First-principles data

Si–Cl bond cleavage by F⁻ in Si(SiH3)3–Cl (a cluster model of halogen-etched silicon) in aqueous solution, 6 additional explicit H₂O, etchant at 1 mol L⁻¹, associative reaction path
functional: ωB97M-V/C-PCM//B3LYP-D4
remark: this method missed its lab check; no saddle was found, so a constrained structure stands in for it
Gibbs energy of the first transition state relative to the separated reactants (Si-F forms, 25 °C): 29.8 kJ/mol
Gibbs energy of the second transition state relative to the separated reactants (Si-Cl breaks, 25 °C): 6.1 kJ/mol